First-principles data

[HSE06] beta-Si₃N₄, titanium–vacancy defect pair (TiSi–VN), charge -3, spin 1, on the N site with 3 Si at a mean 1.74 Å, about Cs symmetry, nucleus: N with 3 Si at 1.71 to 1.83 Å, 3.76 Å from the atom with the most spin, mean of 2 alike (remark: the ground state is unsure): ¹⁴N HFC principal value A_ii (lowest in magnitude) = 5.07 MHz, intermediate-magnitude principal value of the ¹⁴N hyperfine tensor = 5.09 MHz, ¹⁴N hyperfine A-tensor eigenvalue with the largest absolute value = 6.09 MHz, core contribution to A_iso(¹⁴N) = -0.13 MHz